* Mg<sub>2</sub>ZrIr<sub>3</sub> in P2/m, monoclinic, substitutional hafnium on the zirconium site (Hf<sub>Zr</sub>), 1 in every 8 substituted: SCAN+rVV10 electronic DOS in a window of about ±0.4 eV centered on the Fermi energy 0.304 states/eV per atom
* Ba<sub>2</sub>TiNbO<sub>6</sub> in Fm-3m, cubic, substitutional cadmium on the titanium site (Cd<sub>Ti</sub>), 1 in every 4 substituted: DFT (PBEsol) electronic DOS in a window of about ±0.4 eV centered on the Fermi energy 0.115 states/eV per atom
* La<sub>2</sub>PdGe<sub>2</sub> in C2/m, monoclinic: DFT (r2SCAN) electronic DOS in a window of about ±0.4 eV centered on the Fermi energy 0.537 states/eV per atom
* SnGe<sub>11</sub> in R3, rhombohedral, substitutional phosphorus on the germanium site (P<sub>Ge</sub>) (site 2 of 7), 1 in every 44 substituted: DFT (r2SCAN) electronic DOS in a window of about ±0.4 eV centered on the Fermi energy 0.156 states/eV per atom
* Na3B20 in Cmmm, neutral B vacancy (site 4 of 6), 46-atom cell: r2SCAN+D3(BJ)-ATM electronic DOS in a window of about ±0.4 eV centered on the Fermi energy 0.064 states/eV per atom
* HfRh<sub>2</sub>Zn in Fm-3m, cubic, neutral vacant zinc site (Va<sub>Zn</sub>), 32 atoms per supercell: DFT (PBEsol) electronic DOS in a window of about ±0.4 eV centered on the Fermi energy 0.243 states/eV per atom
* Ba<sub>4</sub>Ge<sub>2</sub>O in P2<sub>1</sub>/m, monoclinic, substitutional arsenic on the germanium site (As<sub>Ge</sub>) (site 2 of 2), 12.5% As doping: hybrid DFT (HSE06) electronic DOS in a window of about ±0.4 eV centered on the Fermi energy 0.255 states/eV per atom
* GdFeO3-type YTiO<sub>3</sub>, substitutional molybdenum on the titanium site (Mo<sub>Ti</sub>), 1 in every 8 substituted: DFT (PBEsol) (remark: doubtful: the cell isn't fully relaxed) electronic DOS in a window of about ±0.4 eV centered on the Fermi energy 0.378 states/eV per atom, near-E<sub>F</sub> spin polarization 57.45 %, net spin magnetisation per cell 3.988 μB, largest local magnetic moment (spin contribution) 0.861 μB
* Ca3LaAu4 in Im-3m, neutral Ca interstitial, 32-atom cell: DFT (r2SCAN) electronic DOS in a window of about ±0.4 eV centered on the Fermi energy 0.628 states/eV per atom
* Ti<sub>2</sub>Se<sub>3</sub> in R-3, rhombohedral: DFT (PBEsol) electronic DOS in a window of about ±0.4 eV centered on the Fermi energy 0.641 states/eV per atom
* CaCo<sub>2</sub>SiGe in I4mm, tetragonal, substitutional zinc on the silicon site (Zn<sub>Si</sub>), 1 in every 5 substituted: hybrid DFT (HSE06) electronic DOS in a window of about ±0.4 eV centered on the Fermi energy 0.293 states/eV per atom
* BaIr<sub>2</sub>Sn<sub>2</sub> in Cmme, orthorhombic, substitutional nickel on the iridium site (Ni<sub>Ir</sub>) (4-fold site), 1 in every 12 substituted: optB88-vdW electronic DOS in a window of about ±0.4 eV centered on the Fermi energy 0.648 states/eV per atom
* InB<sub>4</sub>P<sub>5</sub> in Imm2, orthorhombic, substitutional silicon on the indium site (Si<sub>In</sub>), 1 in every 5 substituted: GFN1-xTB (tight binding) electronic DOS in a window of about ±0.4 eV centered on the Fermi energy 0.144 states/eV per atom
* AuCu4 in C2/m, neutral Au vacancy, 30-atom cell: DFT (PBEsol) (remark: doubtful: it relaxed to a cell whose proportions differ from the given one's by over 8%) electronic DOS in a window of about ±0.4 eV centered on the Fermi energy 0.298 states/eV per atom
* Pt<sub>4</sub>PdCu<sub>4</sub> in I4/mmm, tetragonal, neutral vacant copper site (Va<sub>Cu</sub>), 27 atoms per supercell: DFT (PBEsol) electronic DOS in a window of about ±0.4 eV centered on the Fermi energy 0.869 states/eV per atom
* NbRh<sub>5</sub>Si in P4/mmm, tetragonal: HSEsol electronic DOS in a window of about ±0.4 eV centered on the Fermi energy 0.501 states/eV per atom
* Y<sub>5</sub>Ge<sub>3</sub>O in P6<sub>3</sub>/mcm, hexagonal, substitutional sulfur on the oxygen site (S<sub>O</sub>), 1 in every 4 substituted: DFT (r2SCAN) electronic DOS in a window of about ±0.4 eV centered on the Fermi energy 0.409 states/eV per atom
* Mo<sub>2</sub>V<sub>2</sub>S<sub>5</sub>Se<sub>3</sub> in P1, triclinic, substitutional antimony on the molybdenum site (Sb<sub>Mo</sub>) (next to 3 S and 3 Se), 1 in every 4 substituted: OFR2 electronic DOS in a window of about ±0.4 eV centered on the Fermi energy 0.535 states/eV per atom
* SrYZn<sub>2</sub>Ga<sub>2</sub> in P-3m1, trigonal, neutral antisite gallium on the zinc sublattice (Ga<sub>Zn</sub>), 24 atoms per supercell: r2SCAN+SOC electronic DOS in a window of about ±0.4 eV centered on the Fermi energy 0.349 states/eV per atom
* SnGe in R3m, rhombohedral, neutral germanium self-interstitial (Ge<sub>i</sub>), 32 atoms per supercell: SOGGA electronic DOS in a window of about ±0.4 eV centered on the Fermi energy 0.182 states/eV per atom
* TaNbMo<sub>2</sub>C<sub>2</sub> in P3m1, trigonal: BLYP electronic DOS in a window of about ±0.4 eV centered on the Fermi energy 0.401 states/eV per atom
* Au<sub>2</sub>Zn<sub>3</sub>Sn<sub>2</sub> in P6<sub>3</sub>/mmc, hexagonal, substitutional copper on the gold site (Cu<sub>Au</sub>) (11-fold site), 1 in every 12 substituted: r2SCAN+SOC electronic DOS in a window of about ±0.4 eV centered on the Fermi energy 0.310 states/eV per atom
* Ge<sub>8</sub>Si<sub>5</sub>C<sub>3</sub> in Cm, monoclinic: hybrid DFT (HSE06) electronic DOS in a window of about ±0.4 eV centered on the Fermi energy 0.055 states/eV per atom
* alpha-Sn in Fd-3m, Pb substituting for Sn, 1 in 32: vdW-DF-cx electronic DOS in a window of about ±0.4 eV centered on the Fermi energy 0.092 states/eV per atom